Computed values

Within transition-state theory on r2SCAN+rVV10, the reaction O-H* + AlMe3 → O-AlMe2* + CH4 (AlMe3 = trimethylaluminium) at a full inhibitor layer of bis(dimethylamino)dimethylsilane (bound by SiMe2(NMe2)2 + H* → SiC4H12N* + C2H7N; 2.1 per nm²), less one molecule per cell, on amorphous SiO2 surface bearing 4.1 OH groups per nm² (supercell area 1.45 nm², p_gas = 10 Pa) (remark: not checked against measurements; one patch of a glass that a learned potential made; the reference layer relaxed to a lower form; the slab has a lower form; with estimated vibrations) is found to have a log10 of the desorption rate constant of the gaseous product in s⁻¹ at 250 °C of 12.2 and a log10 of the reaction probability at 250 °C of -1.1.